First-principles data

According to HISS, the (001) surface of Ti8In (space group I4/mmm) (3.9 Å film) has a density of states N(E) averaged over approximately E_F ± 0.2 eV of 0.545 states/eV per atom. At the r2SCAN+D3(BJ) level, a neutral O vacancy (Vac_O) in RbH4VO2F4 (space group C2/c, monoclinic) (24 atoms/cell) shows a net μ_spin per cell of 4 μ_B and a maximum atom-resolved spin moment of 1.605 μ_B.